DFT results

DFT (r2SCAN) run on Hf2Ni3Si4 (space group Cmce) finished: cell volume per atom = 13.2 Å³/atom
r²SCAN+rVV10 run on Ba3LaV3O12 (space group Cm) finished: theoretical bandgap = 3.85 eV
DFT (r2SCAN) run on U2Mo (space group Fmmm) finished: cell volume per atom = 18.8 Å³/atom
r²SCAN+rVV10 run on Zn2GeSe4 (space group I-42m), (101) face finished: IP = 6.03 eV
r²SCAN+rVV10 run on Mg2Ag3 (space group I4/mmm) finished: ρ = 7.05 g/cm^3, energy above the lowest-energy combination of other phases = 12 meV per atom, cohesive energy = 2.78 eV per atom, N(E_F) = 0.27 per eV per atom
DFT (r2SCAN) run on ZrHg (space group P4/mmm), (001) face finished: surface formation energy = 1.67 J m-2
DFT (r2SCAN) run on SrBiO3 (space group P2_1/c), phosphorus interstitial defect finished: effective volume of one added phosphorus atom = 50.6 Å^3
DFT (r2SCAN) run on BaGeTeO6 (space group P-6c2), (0001) surface finished: non-dissociative H2 adsorption energy with the r2SCAN functional = -0.15 eV
DFT (r2SCAN) run on orthorhombic barium cerate (space group Pnma) finished: bulk modulus = 120 GPa
DFT (r2SCAN) run on Sc2W3Si4 (space group Pnma) finished: G-modulus = 111 GPa, Young's modulus (Y) = 280 GPa
DFT (r2SCAN) run on Ca3ReO6 (space group P21/c) (remark: the magnetic order is undecided) finished: maximum atomic magnetic moment μ_max = 0.41 μB, saturation magnetization = 0.00 T, ferromagnetic stabilization energy relative to the lowest competing magnetic order = -1 meV per magnetic atom
r²SCAN+rVV10 run on PbLaSe3 (space group P2_1/c) finished: ρ = 6.49 g/cm^3, energy above the lowest-energy combination of other phases = 247 meV per atom, cohesive energy = 4.32 eV per atom, N(E_F) = 0.38 per eV per atom
r²SCAN+rVV10 run on ScTaC (space group Pmmn) finished: net magnetization = 0.00 μ_B/atom
DFT (r2SCAN) run on ThPt2Zn4 (space group I4/mmm), (110) face finished: surface formation energy = 1.07 J m-2
band alignment (HSE06, as a correction to r²SCAN+rVV10) run on zincblende zinc telluride, (110) face, atoms: as cut, against: water finished: HSE06 driving force for photocatalytic H₂ evolution at pH 7 = 1.22 eV, depth of the valence band edge below the water oxidation level at pH 7 with the HSE06 hybrid functional = -0.02 eV, lesser of the available HER and OER overpotentials in neutral water at the HSE06 level = -0.02 eV
r²SCAN+U+rVV10 run on La3VO6 (space group Cmc2_1) finished: cell volume per atom = 15.8 Å³/atom
DFT (r2SCAN) run on YMgCu10 (space group R3m) finished: net magnetization = 0.00 μ_B/atom
DFT (r2SCAN) run on Tb3Pt4Si4 (space group Immm) (remark: 4f levels left out) finished: theoretical bandgap = 0.00 eV
r²SCAN+rVV10 run on AgSn2Te3 (space group P-3m1), (01-13) face finished: electron work function = 4.80 eV
DFT (r2SCAN) run on Sr3Ge2O7 (space group I4/mmm) finished: G-modulus = 96 GPa, Young's modulus (Y) = 237 GPa
r²SCAN+rVV10 run on KMo3Te3 (space group P6_3/m), (12-30) face finished: surface formation energy = 0.34 J m-2
DD-RSH-CAM with spin-orbit coupling run on NaInTe2 (space group I4/mcm) finished: theoretical bandgap = 1.49 eV
DFT (r2SCAN) run on magnesium pyroarsenate (space group C2) finished: bulk modulus = 116 GPa
DFT (r2SCAN) run on Sc2Ni3Ru (space group P63/mmc), (10-10) surface finished: electron work function = 3.54 eV
r²SCAN+rVV10 run on ordered Mg0.5Zn0.5S (space group P-4m2) finished: bulk modulus = 70 GPa
DFT (r2SCAN) run on LaWBO6 (space group P21) finished: theoretical bandgap = 4.37 eV
r²SCAN+rVV10 run on zincblende cadmium sulfide finished: ρ = 4.79 g/cm^3, cohesive energy = 2.99 eV per atom; vs lab value: density 4.82 g/cm³ (cubic); CdS (phase not stated): cohesive energy 132 kcal/mol (four-coordinate structure)
r²SCAN+U+rVV10 run on Cu8CoV7O32 (space group Fmm2) finished: G-modulus = 41 GPa, Young's modulus (Y) = 109 GPa
DFT (r2SCAN) run on TiTaSbO6 (space group Pna21) finished: cell volume per atom = 12.9 Å³/atom
r²SCAN+rVV10 run on In32CP31 (space group P-43m), (211) surface finished: surface formation energy = 1.03 J m-2
DFT (r2SCAN) run on ScIr32In15B32 (space group C2/m) finished: ρ = 13.62 g/cm^3, energy above the lowest-energy combination of other phases = 32 meV per atom, cohesive energy = 6.06 eV per atom, N(E_F) = 0.30 per eV per atom
DFT (r2SCAN) run on Y12Co5Bi (space group Immm) finished: ρ = 5.76 g/cm^3, energy above the lowest-energy combination of other phases = -13 meV per atom, cohesive energy = 4.40 eV per atom, N(E_F) = 0.53 per eV per atom